DFT results

monoclinic RhSiAs (space group No. 14) / r²SCAN / magnetic moment per atom: 0.00 Bohr magnetons per atom
half-Heusler MgCuSb (space group No. 216), (100) facet / r²SCAN / vacuum work function: 4.00 eV
MoTe2: monolayer MoTe2 with 1 N, 1 O and 1 H added, and 1 Mo removed, structure 1a2d4e / our DFT code (PBEsol) / relative energy (starting structure = 0): 0.52 eV
tetragonal YTa5Ru4 (space group No. 123) / r²SCAN / density ρ: 13.57 g/cc / energy relative to the most stable decomposition products: 6 meV/atom / cohesive energy: 7.30 eV/atom / N(E_F): 0.37 per eV per atom
monoclinic IrTaO4 (space group No. 13) / r²SCAN / formation enthalpy: -2.03 eV/atom
tetragonal PbThSi2O8 (space group No. 119) / r2SCAN+rVV10 / CBM effective mass: 0.39 m0
Si: the Si(001) surface with 1 F added and 3 Si removed, structure 58c19a / our DFT code (PBEsol) / relative energy (starting structure = 0): -0.57 eV
SnS incorporating 10% SnSe and 10^18.55 potassium atoms per cm³, grown at 400 °C with anion share 1 under a hydrogen pressure of 10^−1.5 bar and subsequently heat-treated at 400 °C / our DFT code (r2SCAN) (remark: hydrogen from H2 or its compound with the anion, whichever gives it the lower chemical potential; an upper limit) / log₁₀ of the concentration of compensating charges in cm⁻³: 12
Pd overlayer on Ir/Ru(0001) (−1.5% applied strain, 25 °C, 10 Pa) / RPBE / lowest swap energy with the first subsurface layer: 1.00 eV / OH + H reaction barrier: 0.55 eV
10 µm wurtzite BN layer with a doping concentration of 5×10¹⁶ cm⁻³ / Quantum ESPRESSO (PBE) (remark: an upper limit) / log10 of the tunneling current at the breakdown voltage: -20 A/cm²
trigonal Cs3I2Cl (space group No. 164) / r2SCAN+rVV10 / computed VBM–CBM gap: 4.89 eV
cubic ZrAu2Zn (space group No. 225), (111) facet / r²SCAN / surface energy γ: 1.33 J/m²
trigonal NaLa (space group No. 164) / r²SCAN / elongation ratio of the Wulff shape: 1 / flatness of the equilibrium crystal habit: 2.22 / area fraction of the dominant facet family in the Wulff shape: 52 % / {0001} Wulff area fraction: 52 %
LiMgVO4 (space group Cmcm) / r2SCAN+rVV10 / magnetic moment per atom: 0.00 Bohr magnetons per atom
hexagonal ZrBe2 (space group No. 191) / PBEsol / formation enthalpy: -0.16 eV/atom
monoclinic HgS2O7 (space group No. 15) / HSE06+D3 / formation enthalpy: -1.07 eV/atom
tetragonal ThBeP2 (space group No. 122) / r2SCAN+rVV10 / magnetic moment per atom: 0.00 Bohr magnetons per atom
B2 CoAl / r²SCAN / largest local moment: 0.59 Bohr magnetons / saturation magnetisation μ_0M_s: 0.00 T / absolute DOS spin polarization at E_F: 0.0 % / energy advantage of parallel spin alignment over the best alternative arrangement: -21 meV per magnetic atom
SiO2 with ATO topology at 390 K and 4 bar / PBE-D3(BJ) / energy ΔE above the quartz-type phase: 8.5 kJ/mol per T
crystal of GaSe grown under hydrogen at 10^0 bar, anion share 1 and a temperature of 900 °C, with zinc doping of 10^17.9 per cm³ / VASP (PBEsol with hybrid band edges) (remark: in holes, at the solubility limit) / log₁₀(doping limit/cm⁻³): 15.69
orthorhombic CaZnGa2O5 (space group No. 63), neutral O vacancy (VO), O-rich / r²SCAN / E_form: 5.29 eV
orthorhombic ErPdGa2 (space group No. 63) / r²SCAN / formation enthalpy: -0.86 eV/atom
EuPdCd (space group Pnma) / r²SCAN / magnetic moment per atom: 2.36 Bohr magnetons per atom
rhombohedral HgSnCl6 (space group No. 148), (0001) facet / r2SCAN+rVV10 / surface energy γ: 0.17 J/m²